Computed values

Q: What does r²SCAN+rVV10 give for the band of the Mo-Cl stretch of Cl bonded to Mo (mixed with the Mo-S stretch of SH bonded to Mo; one mode per cell) at the reacting site after the step O-MoOCl3* + H2S → O-MoOCl2(SH)* + HCl (earlier: MoOCl4 binds at O-H and loses Cl as HCl) on hydroxylated (101) face of α-cristobalite SiO2 with 4.9 OH nm⁻² present as single silanols (1.6 nm² per periodic cell) (remark: the product may have lower forms)?
A: The mean bond distance of the stretching bonds is 2.337 Å and the bond-projected interatomic force constant in Cartesian coordinates is 9.1 eV/Å².